{"formula": "PdPt3Cu2Al2", "sg": "Fmm2", "xc": "DFT (r2SCAN)", "volume [Å³/atom]": 13.7}
{"formula": "hexagonal Ge3 Ni5", "sg": "P63/mcm, no. 193", "case": "Sb_Ge defect, 1 out of 12", "xc": "PET-MAD-S 1.6 (machine-learned potential)", "substitution energy [eV]": 1.01}